Relaxed structures from a DFT study of these cases:
- C on O's site with added H near the interface of amorphous HfO2 on amorphous InGaZnO4
- C on O's site near the interface of amorphous HfO2 on amorphous InGaZnO4

They can include metastable forms and reference structures, such as a clean host or a free molecule. Learned potentials proposed many of the starting structures, and made any amorphous part.

A periodic cell (CGa20HHf40In20O159Zn20, charge +7), relaxed in r2SCAN:
261
Lattice="11 0 0 0 11 0 0 0 26.3517" pbc="T T T"
O 7.922 1.183 0.142
O 6.047 8.544 0.139
In 1.728 9.477 0.241
O 5.283 0.219 0.537
O 4.451 5.744 0.48
Ga 0.833 4.445 0.71
O 3.442 8.414 0.687
O 10.352 5.665 0.834
In 9.663 2.155 0.935
Zn 5.263 2.128 0.998
O 0.229 8.021 1.248
Zn 6.974 7.574 1.521
O 7.161 5.506 1.621
O 7.701 9.836 1.575
In 4.902 9.682 1.841
In 1.972 1.179 1.949
In 9.751 9.578 1.91
O 0.721 2.917 1.979
O 1.829 5.505 1.982
O 0.835 10.364 1.968
Zn 7.297 0.665 2.111
Ga 8.991 5.544 2.11
In 3.62 6.758 2.051
O 3.697 2.389 2.221
O 8.681 7.422 2.426
O 9.205 3.762 2.63
Zn 6.053 4.305 2.606
O 6.434 2.443 2.679
Ga 0.732 6.911 2.651
O 9.227 0.989 2.763
Zn 2.959 4.025 2.827
O 5.345 7.836 2.813
O 3.351 10.676 2.841
O 2.168 7.86 3.352
O 5.938 10.872 3.495
O 4.609 5.105 3.6
Ga 1.871 9.757 3.568
Zn 4.519 1.264 3.677
O 10.497 6.007 3.714
Zn 8.191 2.558 3.821
In 0.081 3.892 3.786
O 10.287 9.227 3.975
O 1.314 0.701 4.137
O 1.991 4.11 4.509
In 5.801 6.861 4.536
In 9.107 7.522 4.498
In 10.272 0.354 4.56
O 7.536 5.772 4.813
Ga 6.791 10.293 4.949
O 10.205 2.584 5.13
O 7.216 8.511 5.323
O 3.895 2.026 5.439
O 2.36 9.594 5.401
O 8.378 0.114 5.471
O 7.333 2.721 5.571
In 3.641 4.409 5.654
O 4.183 6.559 5.831
In 2.208 0.701 6.05
Ga 7.243 4.505 6.115
Ga 3.099 8.075 6.079
Zn 5.541 2.2 6.367
O 6.048 0.089 6.499
O 0.087 10.679 6.456
O 9.704 7.626 6.623
Zn 0.475 8.826 6.673
Ga 10.648 3.06 6.839
O 5.509 4.354 6.867
Ga 7.89 1.076 6.986
O 4.609 8.731 6.976
O 0.144 4.793 7.14
O 1.703 7.41 7.054
In 8.033 8.75 7.363
O 1.06 1.955 7.484
O 8.41 4.842 7.49
Ga 9.831 6.001 7.552
Zn 5.162 7.018 7.608
O 3.041 4.333 7.697
Ga 4.924 10.31 7.741
O 9.317 2.104 7.78
O 3.236 0.079 7.909
Zn 1.715 5.736 7.993
O 6.63 2.015 8.085
O 6.995 7.262 8.214
O 8.476 10.579 8.228
In 10.656 0.42 8.326
Zn 2.241 2.781 8.72
Ga 4.657 4.423 8.791
O 0.77 9.527 8.82
In 7.889 3.407 8.99
O 10.449 6.576 9.24
O 4.543 6.284 9.295
Ga 2.464 10.116 9.334
O 5.708 10.556 9.45
Zn 5.396 1.482 9.464
O 3.986 2.765 9.586
O 6.294 4.444 9.785
O 2.083 5.777 9.94
O 3.658 8.815 9.908
Ga 0.027 8.26 9.959
O 9.499 3.909 10.11
In 6.559 6.524 10.142
O 10.24 0.71 10.32
O 9.312 8.739 10.339
In 8.38 10.655 10.39
O 1.351 2.921 10.562
Ga 3.156 7.141 10.581
O 2.307 0.309 10.673
Ga 9.85 5.601 10.707
O 7.519 1.736 10.884
Ga 5.091 9.538 10.917
O 1.368 8.005 11.213
O 6.409 8.281 11.218
In 10.372 2.573 11.328
Ga 1.716 4.595 11.253
O 8.274 6.192 11.4
O 5.397 1.529 11.511
In 3.174 2.009 11.588
C 6.622 1.732 11.815
Zn 0.826 0.143 11.893
O 0.09 5.086 11.964
O 3.239 4.059 12.158
O 4.115 6.856 12.182
In 8.606 8.277 12.299
O 7.994 10.301 12.378
O 10.776 9.838 12.747
O 4.708 9.915 12.659
H 6.145 3.652 12.947
O 10.571 1.511 13.007
O 6.946 1.979 13.022
Ga 4.225 5.272 13.049
Ga 0.793 8.364 12.967
Zn 7.721 5.506 13.2
O 2.301 1.075 13.258
O 5.98 4.535 13.314
O 10.35 7.254 13.285
Zn 5.604 8.25 13.3
Zn 9.395 0.018 13.56
O 7.37 7.387 13.735
Zn 3.28 10.359 13.857
O 1.014 3.816 14.005
O 9.094 4.542 14.081
Hf 10.899 5.453 14.119
O 2.219 8.497 14.096
Hf 0.935 1.969 14.611
O 4.104 5.524 14.88
Hf 6.567 1.274 14.955
O 8.287 0.259 15.182
O 4.916 8.286 15.167
O 4.804 2.345 15.349
Hf 3.144 7.325 15.424
O 0.189 0.104 15.526
O 1.384 6.192 15.462
Zn 8.224 7.097 15.451
O 10.129 2.467 15.665
O 7.276 2.941 15.735
Hf 5.561 4.255 15.703
O 2.894 10.683 15.701
O 5.533 10.9 15.939
O 7.06 5.579 16.047
O 9.836 6.039 15.957
O 2.166 2.301 16.236
Hf 8.939 4.101 16.204
Hf 9.573 0.796 16.647
O 7.774 8.513 16.646
Hf 3.928 1.087 16.836
Hf 5.891 9.061 16.792
Hf 1.304 9.951 16.837
O 2.549 8.179 17.129
O 10.816 8.323 17.097
Hf 0.44 6.398 17.305
O 10.867 4.273 17.393
O 5.178 4.386 17.566
Hf 1.709 3.389 17.85
O 5.189 7.419 17.803
O 8.263 4.573 18.035
O 10.701 10.678 18.006
O 5.61 1.471 18.094
O 2.548 10.867 18.147
O 9.305 2.089 18.209
Hf 9.168 8.84 18.232
Hf 6.703 6.008 18.267
O 8.244 10.662 18.284
O 2.021 5.379 18.409
O 3.345 2.412 18.536
O 5.235 9.886 18.596
O 0.823 2.192 19.093
O 8.066 7.3 19.058
Hf 3.641 8.562 19.103
O 10.547 6.177 19.198
Hf 5.176 3.225 19.29
Hf 9.851 3.895 19.268
Hf 9.746 0.66 19.673
O 1.677 7.981 19.671
Hf 6.269 0.359 19.796
O 5.879 5.247 19.855
Hf 2.517 0.942 19.951
O 9.97 8.862 20.061
O 6.854 2.5 20.192
Hf 1.393 5.983 20.34
O 4.563 1.343 20.515
O 8.643 4.897 20.516
O 4.321 7.587 20.623
O 3.056 10.009 20.572
O 0.541 0.202 20.68
O 0.438 4.254 20.723
O 8.152 0.148 20.807
O 9.633 2.399 20.774
O 4.124 3.89 20.885
Hf 9.258 6.804 20.894
Hf 0.746 9.191 21.14
O 5.986 10.048 21.498
O 2.256 2.14 21.586
Hf 7.598 3.617 21.724
Hf 4.712 5.756 21.673
O 0.184 7.097 21.715
O 7.887 7.927 21.828
Hf 0.354 2.509 21.935
O 2.562 6.013 21.968
Hf 4.196 9.345 22.323
Hf 4.161 2.45 22.433
O 6.57 5.273 22.358
Hf 7.91 9.863 22.401
O 2.114 8.757 22.617
O 10.095 9.613 22.605
O 9.026 5.786 22.849
O 4.008 0.327 22.909
O 6.228 2.525 22.917
O 5.072 7.513 23.097
O 8.826 2.994 23.224
O 4.191 4.401 23.28
O 0.544 0.993 23.481
Hf 1.593 7.003 23.462
O 0.5 3.603 23.565
Hf 7.318 6.825 23.566
O 8.549 0.23 24.041
O 7.287 8.873 24.134
O 3.324 2.246 24.401
Hf 9.725 4.559 24.353
Hf 10.427 10.522 24.394
O 3.999 9.386 24.535
O 6.165 0.423 24.619
Hf 7.406 2.086 24.568
O 0.155 6.13 24.625
O 2.991 6.433 24.758
Hf 4.181 0.355 24.931
O 5.939 6.02 24.894
O 0.657 8.742 24.929
Hf 1.235 2.155 25.033
Hf 3.989 4.425 25.238
O 8.556 6.491 25.258
Hf 4.62 7.545 25.271
O 8.24 3.74 25.536
O 5.599 3.201 25.799
Hf 7.325 10.129 25.817
O 10.733 3.382 25.917
Hf 10.223 7.383 25.885
O 9.348 9.35 25.949
O 10.896 0.824 25.998
O 2.246 3.8 26.062
O 2.454 0.508 26.188
Zn 6.851 4.905 26.157

A periodic cell (CGa20HHf40In20O159Zn20, charge +7), relaxed in r2SCAN:
261
Lattice="11 0 0 0 11 0 0 0 26.3517" pbc="T T T"
O 7.9 1.197 0.146
O 6.022 8.554 0.118
In 1.676 9.5 0.25
O 5.259 0.215 0.535
O 4.409 5.731 0.473
Ga 0.771 4.461 0.711
O 3.394 8.436 0.657
O 10.293 5.674 0.846
Zn 5.228 2.127 0.973
In 9.642 2.142 0.954
O 0.184 8.026 1.273
Zn 6.958 7.602 1.514
O 7.141 5.526 1.635
O 7.68 9.831 1.567
In 4.872 9.686 1.843
In 1.937 1.182 1.954
O 0.683 2.917 1.979
O 1.763 5.525 1.987
In 3.537 6.776 1.999
In 9.713 9.549 1.968
O 0.792 10.366 1.989
Zn 7.26 0.646 2.119
O 3.663 2.386 2.2
Ga 8.964 5.571 2.17
O 8.651 7.454 2.461
O 6.388 2.422 2.645
O 9.183 3.76 2.626
Zn 6.036 4.285 2.568
Ga 0.666 6.926 2.699
O 5.264 7.808 2.724
O 9.191 0.963 2.789
Zn 2.914 4.03 2.772
O 3.32 10.685 2.839
O 2.124 7.868 3.367
O 5.935 10.857 3.516
Zn 4.535 1.266 3.642
O 4.592 5.061 3.578
Ga 1.852 9.765 3.583
Zn 8.163 2.546 3.784
In 0.051 3.897 3.8
O 10.428 6.016 3.754
O 10.283 9.2 4.062
O 1.263 0.683 4.153
In 5.79 6.828 4.424
O 1.976 4.103 4.475
In 10.22 0.353 4.608
In 8.974 7.569 4.593
O 7.54 5.738 4.766
Ga 6.804 10.2 4.96
O 10.181 2.566 5.132
O 7.068 8.41 5.139
O 3.895 2.015 5.409
O 2.374 9.606 5.416
O 7.303 2.716 5.487
O 8.365 0.037 5.557
In 3.679 4.385 5.56
O 4.207 6.566 5.785
In 2.189 0.74 6.028
Ga 7.264 4.471 6.052
Ga 3.083 8.04 6.064
Zn 5.592 2.155 6.265
O 6.017 0.069 6.46
Zn 0.409 8.803 6.505
O 0.058 10.666 6.511
Ga 10.562 3.032 6.849
O 5.537 4.351 6.817
O 9.633 7.654 6.752
O 1.62 7.389 6.952
Ga 7.871 0.88 7.117
O 0.161 4.749 7.107
O 4.5 8.674 7.102
O 8.523 4.67 7.384
Zn 5.392 7.026 7.446
O 1.043 1.974 7.479
Ga 9.847 5.95 7.479
O 3.048 4.277 7.581
Ga 4.813 10.334 7.583
O 9.305 1.978 7.808
Zn 1.764 5.694 7.816
O 3.212 0.157 7.91
O 6.614 1.973 8.054
O 7.116 6.987 8.29
In 10.766 0.44 8.377
In 8.393 8.507 8.379
Ga 4.671 4.426 8.641
O 8.258 10.569 8.575
Zn 2.231 2.804 8.705
O 0.881 9.539 8.896
In 7.883 3.366 8.956
O 4.534 6.288 9.063
O 10.366 6.564 9.221
H 6.608 10.567 9.161
Ga 2.551 10.176 9.385
O 5.634 10.613 9.355
Zn 5.37 1.624 9.473
O 3.954 2.861 9.58
O 6.262 4.387 9.721
O 2.07 5.807 9.779
Ga 0.233 8.145 9.926
O 3.739 8.853 9.947
O 9.456 3.828 10.142
In 6.368 6.438 10.266
O 9.496 8.766 10.259
O 10.486 0.834 10.371
Ga 3.285 7.08 10.375
O 1.397 2.983 10.576
O 2.521 0.377 10.718
Ga 9.776 5.543 10.657
O 6.736 8.48 10.783
In 8.768 10.786 10.765
O 7.488 1.6 10.874
Ga 5.19 9.427 10.967
Ga 1.735 4.705 11.167
O 1.52 7.86 11.199
O 8.224 6.15 11.391
O 5.372 1.578 11.499
In 10.486 2.72 11.495
In 3.232 2.176 11.64
C 6.607 1.629 11.839
O 4.576 6.738 11.756
Zn 0.997 0.24 11.903
O 0.062 5.057 11.899
O 3.203 4.243 12.165
In 8.643 8.131 12.231
O 10.982 9.851 12.642
O 8.223 10.127 12.602
O 4.869 9.867 12.703
Ga 4.454 5.315 12.948
Ga 0.92 8.347 12.907
O 10.582 1.466 13.044
O 6.974 1.665 13.033
Zn 7.618 5.329 13.175
O 10.434 7.274 13.211
O 2.373 1.139 13.274
O 5.983 4.431 13.394
Zn 5.842 8.48 13.605
O 7.372 7.349 13.691
Zn 9.644 10.84 13.808
Zn 3.342 10.384 13.851
O 0.961 3.794 13.968
O 2.391 8.441 13.982
O 9.13 4.569 14.053
Hf 10.92 5.479 14.103
Hf 0.935 1.968 14.634
O 4.115 5.621 14.79
Hf 6.579 1.28 14.998
O 8.265 0.228 15.265
O 4.938 8.354 15.289
O 4.805 2.347 15.377
Zn 8.223 7.087 15.421
Hf 3.182 7.327 15.44
O 0.11 0.047 15.462
O 1.397 6.22 15.45
Hf 5.584 4.277 15.561
O 10.143 2.466 15.7
O 7.305 2.962 15.717
O 2.834 10.72 15.667
O 9.86 6.062 15.922
O 7.082 5.59 16.026
O 5.5 10.901 15.96
O 2.146 2.321 16.247
Hf 8.948 4.128 16.189
O 7.781 8.489 16.633
Hf 9.544 0.811 16.692
Hf 3.922 1.115 16.837
Hf 1.295 9.965 16.842
Hf 5.935 9.121 16.905
O 2.502 8.196 17.134
O 10.808 8.348 17.083
Hf 0.449 6.429 17.3
O 10.863 4.3 17.396
O 5.215 4.407 17.496
O 5.17 7.462 17.829
Hf 1.702 3.421 17.859
O 8.269 4.588 18.018
O 10.722 10.723 18.002
O 5.599 1.483 18.099
O 2.56 10.871 18.145
O 9.271 2.086 18.248
Hf 6.674 6.005 18.219
Hf 9.162 8.822 18.23
O 8.24 10.639 18.261
O 2.014 5.412 18.415
O 3.34 2.435 18.526
O 5.229 9.914 18.674
O 0.821 2.216 19.087
O 8.043 7.307 19.052
Hf 3.607 8.59 19.115
Hf 5.166 3.275 19.246
O 10.528 6.225 19.183
Hf 9.832 3.894 19.265
Hf 9.728 0.645 19.701
O 1.651 8.007 19.679
Hf 6.228 0.407 19.841
O 5.85 5.28 19.824
Hf 2.494 0.968 19.951
O 9.949 8.925 20.058
O 6.822 2.539 20.192
Hf 1.361 6.009 20.343
O 4.529 1.367 20.523
O 8.624 4.902 20.504
O 4.284 7.616 20.635
O 3.015 10.033 20.586
O 0.528 0.227 20.69
O 0.407 4.276 20.713
O 8.116 0.169 20.811
O 9.623 2.397 20.78
O 4.108 3.914 20.861
Hf 9.224 6.809 20.886
Hf 0.727 9.215 21.154
O 5.959 10.078 21.532
O 2.23 2.17 21.582
Hf 7.573 3.643 21.732
Hf 4.678 5.774 21.659
O 0.145 7.119 21.713
O 7.868 7.943 21.824
Hf 0.329 2.528 21.949
O 2.527 6.032 21.969
O 6.536 5.296 22.339
Hf 4.167 9.365 22.332
Hf 4.134 2.478 22.426
Hf 7.885 9.876 22.407
O 2.084 8.77 22.63
O 10.077 9.637 22.607
O 8.986 5.783 22.839
O 3.968 0.355 22.911
O 6.201 2.545 22.913
O 5.047 7.529 23.096
O 8.804 3.002 23.223
O 4.159 4.423 23.266
O 0.513 1.015 23.488
Hf 1.554 7.015 23.471
O 0.474 3.627 23.572
Hf 7.284 6.84 23.562
O 8.521 0.241 24.045
O 7.261 8.886 24.127
O 3.292 2.276 24.404
Hf 9.687 4.574 24.358
Hf 10.396 10.533 24.404
O 3.984 9.406 24.521
O 6.136 0.444 24.621
Hf 7.376 2.104 24.571
O 0.118 6.142 24.638
O 2.96 6.445 24.753
Hf 4.152 0.373 24.928
O 5.907 6.033 24.89
O 0.623 8.748 24.937
Hf 1.204 2.171 25.042
Hf 3.948 4.429 25.229
O 8.523 6.51 25.246
Hf 4.591 7.562 25.259
O 8.188 3.769 25.518
O 5.565 3.213 25.788
Hf 7.3 10.14 25.814
O 10.683 3.383 25.92
Hf 10.183 7.395 25.899
O 9.317 9.358 25.942
O 10.877 0.827 26.009
O 2.198 3.826 26.067
O 2.426 0.522 26.189
Zn 6.817 4.936 26.168

A periodic cell (CGa20HHf40In20O159Zn20, charge +7), relaxed in r2SCAN:
261
Lattice="11 0 0 0 11 0 0 0 26.3517" pbc="T T T"
O 7.911 1.194 0.145
O 6.027 8.545 0.122
In 1.668 9.512 0.248
O 5.283 0.209 0.528
O 4.411 5.708 0.483
O 3.394 8.447 0.632
Ga 0.766 4.449 0.696
O 10.287 5.661 0.829
Zn 5.243 2.121 0.975
In 9.66 2.111 0.957
O 0.157 8.023 1.278
Zn 6.948 7.569 1.509
O 7.141 5.501 1.643
O 7.684 9.822 1.576
In 4.898 9.678 1.834
In 1.95 1.18 1.959
O 0.679 2.897 1.961
O 1.751 5.515 1.973
In 3.513 6.79 1.962
In 9.714 9.537 1.993
O 0.79 10.353 2.006
Zn 7.274 0.636 2.134
O 3.675 2.394 2.199
Ga 8.967 5.545 2.152
O 8.642 7.442 2.461
O 9.176 3.728 2.618
Zn 6.06 4.267 2.617
O 6.402 2.399 2.656
Ga 0.651 6.914 2.692
O 5.252 7.788 2.715
O 9.224 0.907 2.783
Zn 2.933 4.046 2.759
O 3.341 10.686 2.801
O 2.119 7.858 3.322
O 5.931 10.846 3.531
Zn 4.551 1.276 3.64
O 4.609 5.031 3.629
Ga 1.903 9.753 3.56
O 10.409 5.984 3.73
Zn 8.178 2.526 3.816
In 0.054 3.88 3.777
O 1.303 0.67 4.154
O 10.33 9.111 4.16
In 5.737 6.834 4.44
O 1.97 4.103 4.451
In 10.257 0.343 4.609
In 8.92 7.504 4.587
O 7.487 5.727 4.795
Ga 6.797 10.195 4.979
O 10.177 2.549 5.104
O 7.045 8.401 5.152
O 3.909 2.016 5.414
O 2.442 9.585 5.375
O 8.364 0.075 5.506
O 7.26 2.744 5.488
In 3.66 4.362 5.559
O 4.194 6.569 5.838
In 2.23 0.67 6.049
Ga 7.212 4.473 6.095
Ga 3.093 8.067 6.159
Zn 0.324 8.747 6.19
Zn 5.589 2.099 6.294
O 6.061 0.03 6.526
O 0.112 10.634 6.478
O 9.586 7.592 6.718
Ga 10.619 2.975 6.818
O 5.498 4.35 6.907
O 1.557 7.422 6.913
Ga 7.874 0.845 7.117
O 0.093 4.724 7.091
O 4.513 8.677 7.187
O 1.054 1.923 7.477
O 2.944 4.3 7.548
O 8.382 4.744 7.489
Ga 9.794 5.918 7.51
Zn 5.397 7.017 7.473
O 9.317 1.994 7.768
Zn 1.675 5.734 7.795
Ga 4.936 10.298 7.771
O 3.267 0.134 7.898
O 6.63 1.977 8.072
In 8.427 8.52 8.318
In 10.734 0.358 8.361
O 7.081 7.064 8.388
O 8.519 10.57 8.452
Ga 4.537 4.455 8.598
Zn 2.201 2.786 8.713
In 7.95 3.282 8.952
O 0.896 9.572 8.962
O 4.577 6.253 9.116
O 10.383 6.56 9.218
Zn 5.301 1.545 9.43
Ga 2.583 10.191 9.377
O 3.971 2.899 9.524
O 5.599 10.671 9.481
O 2.105 5.787 9.757
O 6.297 4.379 9.888
Ga 0.219 8.17 9.934
O 3.715 8.839 9.993
O 9.455 3.87 10.144
In 6.345 6.583 10.348
O 9.464 8.752 10.251
O 10.411 0.813 10.36
Ga 3.253 7.093 10.422
O 1.389 2.983 10.569
O 2.516 0.412 10.705
H 6.008 3.913 10.69
Ga 9.765 5.581 10.68
In 8.617 10.777 10.652
O 7.575 1.733 10.915
Ga 5.175 9.578 10.944
O 6.693 8.538 10.968
Ga 1.716 4.709 11.156
O 1.485 7.804 11.218
In 10.454 2.685 11.447
O 8.21 6.188 11.405
O 5.438 1.901 11.459
In 3.217 2.174 11.659
C 6.652 1.752 11.842
O 4.548 6.735 11.791
Zn 0.963 0.236 11.854
O 0.06 5.073 11.903
O 3.209 4.243 12.13
In 8.67 8.186 12.259
O 8.246 10.191 12.56
O 0.004 9.851 12.662
O 4.856 9.963 12.708
Ga 0.929 8.344 12.927
O 10.612 1.491 13.035
O 6.967 1.629 13.042
Ga 4.427 5.313 12.975
Zn 7.617 5.396 13.219
O 10.431 7.287 13.236
O 2.373 1.144 13.281
O 5.989 4.442 13.346
Zn 5.838 8.524 13.533
O 7.387 7.397 13.708
Zn 9.645 10.888 13.762
Zn 3.337 10.397 13.857
O 0.991 3.817 13.98
O 2.409 8.433 13.986
O 9.13 4.579 14.051
Hf 10.925 5.484 14.104
Hf 0.948 1.984 14.626
O 4.113 5.597 14.807
Hf 6.584 1.264 15.005
O 4.954 8.345 15.247
O 8.28 0.223 15.258
O 4.812 2.34 15.369
Zn 8.238 7.103 15.43
Hf 3.201 7.328 15.449
O 0.128 0.064 15.469
O 1.403 6.233 15.452
Hf 5.598 4.264 15.558
O 10.147 2.474 15.686
O 7.313 2.955 15.707
O 2.843 10.715 15.676
O 9.865 6.066 15.926
O 7.091 5.589 16.005
O 5.501 10.895 15.964
O 2.157 2.322 16.248
Hf 8.953 4.13 16.181
O 7.779 8.496 16.644
Hf 9.558 0.818 16.68
Hf 3.922 1.114 16.835
Hf 1.295 9.969 16.843
Hf 5.925 9.105 16.882
O 2.508 8.201 17.134
O 10.807 8.351 17.087
Hf 0.455 6.433 17.296
O 10.871 4.302 17.39
O 5.232 4.394 17.485
O 5.157 7.445 17.8
Hf 1.708 3.423 17.857
O 8.271 4.594 18.009
O 10.717 10.722 18.004
O 5.606 1.48 18.093
O 2.56 10.872 18.147
O 9.28 2.097 18.236
Hf 6.679 6.004 18.211
Hf 9.161 8.833 18.233
O 8.241 10.652 18.276
O 2.021 5.413 18.413
O 3.346 2.434 18.526
O 5.233 9.902 18.662
O 8.043 7.308 19.049
O 0.826 2.215 19.086
Hf 3.606 8.591 19.109
Hf 5.175 3.269 19.242
O 10.532 6.215 19.182
Hf 9.837 3.905 19.258
Hf 9.727 0.659 19.694
O 1.649 8.007 19.677
Hf 6.239 0.398 19.828
O 5.849 5.281 19.811
Hf 2.497 0.968 19.95
O 9.95 8.905 20.061
O 6.83 2.536 20.188
Hf 1.366 6.008 20.34
O 4.538 1.362 20.516
O 8.622 4.906 20.495
O 4.286 7.612 20.623
O 3.019 10.032 20.583
O 0.525 0.225 20.686
O 0.414 4.275 20.711
O 8.124 0.171 20.816
O 9.622 2.409 20.773
O 4.116 3.909 20.857
Hf 9.227 6.811 20.88
Hf 0.725 9.213 21.153
O 5.964 10.071 21.521
O 2.234 2.168 21.582
Hf 4.683 5.771 21.65
Hf 7.587 3.637 21.727
O 0.15 7.113 21.714
O 7.871 7.939 21.826
Hf 0.331 2.53 21.945
O 2.533 6.029 21.966
O 6.54 5.292 22.331
Hf 4.171 9.365 22.322
Hf 4.142 2.475 22.42
Hf 7.885 9.873 22.406
O 2.087 8.767 22.628
O 10.079 9.628 22.605
O 8.987 5.773 22.834
O 3.976 0.355 22.906
O 6.212 2.545 22.91
O 5.048 7.524 23.087
O 8.819 2.99 23.218
O 4.165 4.419 23.262
O 0.513 1.012 23.484
Hf 1.559 7.01 23.466
O 0.483 3.626 23.569
Hf 7.285 6.833 23.558
O 8.525 0.236 24.042
O 7.251 8.884 24.125
O 3.298 2.272 24.399
Hf 9.69 4.571 24.353
Hf 10.398 10.526 24.399
O 3.999 9.409 24.508
O 6.145 0.443 24.614
Hf 7.387 2.102 24.564
O 0.122 6.14 24.634
O 2.966 6.444 24.754
Hf 4.163 0.374 24.923
O 5.907 6.031 24.891
O 0.626 8.746 24.938
Hf 1.21 2.162 25.036
Hf 3.949 4.423 25.223
O 8.522 6.517 25.239
Hf 4.595 7.567 25.242
O 8.178 3.78 25.498
O 5.564 3.205 25.786
Hf 7.305 10.138 25.814
O 10.677 3.363 25.91
Hf 10.181 7.397 25.89
O 9.314 9.356 25.936
O 10.896 0.805 26.009
O 2.195 3.822 26.056
O 2.44 0.523 26.192
Zn 6.798 4.919 26.173
